Computed values

At the r²SCAN level, a pair made of a Te vacancy and Na substituting for Cd in cadmium(II) telluride (charge -1, atom: Cd with 1 Cd at 2.87 Å, 3 Te at 2.95 to 3.15 Å and 1 Na at 3.53 Å, 2.1 Å from the defect) shows a QTAIM atomic charge of Cd in the ground state of 0.32 e and a Bader charge difference Δq of Cd (defective minus pristine crystal) of -0.29 e.

According to r²SCAN, Cd diffusing by the vacancy mechanism in ruthenium monoaluminide (space group Pm-3m, No. 221) (occupying the Ru lattice site, associated with a missing Ru atom) has a QTAIM charge of Cd in the ground-state configuration of -0.50 e, a local magnetic moment on Cd in the most stable configuration of 0 μ_B, a ΔV_rel (ground state) of 5.5 Å³, a shortest Cd–Al interatomic distance in the most stable configuration of 2.74 Å and a shortest Cd–Ru interatomic distance in the most stable configuration of 2.89 Å.

At the r²SCAN level, Cd substituting for Nb in niobium disilicide (space group P6222, No. 180) shows a net Bader charge of cadmium of 0.26 e, a magnetic moment on the Cd atom of 0 μ_B, a V_rel of 6.2 Å³, a nearest Cd–Si separation of 2.70 Å and a nearest Cd–Nb separation of 3.24 Å.

At the r²SCAN level, Cd diffusing by the vacancy mechanism in hafnium monocarbide (space group Fm-3m, No. 225) (occupying the Hf lattice site, associated with a missing Hf atom) shows a net Bader charge of the Cd atom in the transition state of 0.59 e, a Cd magnetic moment at the saddle point of 0 μ_B, a saddle-point relaxation volume of 5.5 Å³, a nearest cadmium-carbon distance at the transition state of 2.32 Å and a nearest cadmium-hafnium distance at the transition state of 2.97 Å.